Computed values

With rev-vdW-DF2, we obtain for the reaction Ru(C6H6)* + O* → Ru* + cyclo[CH(O)CHCHCHCHCH]* on Ru(10-15) (remark: this method puts whole depositions too far uphill) a reaction energy (each species adsorbed separately) of 1.55 eV. With r²SCAN+rVV10//rev-vdW-DF2, we obtain for *CH2NH2 → *CHNH2 + *H over Mo(111) (remark: not checked against measurements) a reaction energy (each species adsorbed separately) of 0.02 eV.